According to r2SCAN with HSE06 band edges, a Co gate on amorphous HfO2 (remark: a learned potential made the glass; doubtful) has a hole barrier of 3.575 eV.

According to r2SCAN with HSE06 band edges, a Ga3Ni gate on amorphous HfSiO4 (remark: a learned potential made the glass; doubtful) has a hole barrier of 4.629 eV.